Compound  Symmetry  System  Functional  Result
Ru2Ir3Zn  P4/mmm  manganese substituting for ruthenium, dopant: Mn, 12.5%  PBEsol+DMFT  largest lasting moment of a d shell in the paramagnet 1.512 μB; largest instantaneous moment of a d shell 2.523 μB
CaCo2Si2(100)  I4/mmm  9.6 Å thick  PBEsol+DMFT  largest lasting moment of a d shell in the paramagnet 0.319 μB; largest instantaneous moment of a d shell 1.364 μB; mass enhancement of the quasiparticles 1.358
hexagonal Fe3Sn  -  magnesium substituting for iron, 1/18 substitution  PBEsol+DMFT  largest lasting moment of a d shell in the paramagnet 1.973 μB; largest instantaneous moment of a d shell 2.419 μB
A15 trichromium silicide  -  iron substituting for silicon, 1/8 substitution  PBEsol+DMFT  largest lasting moment of a d shell in the paramagnet 1.039 μB; largest instantaneous moment of a d shell 2.033 μB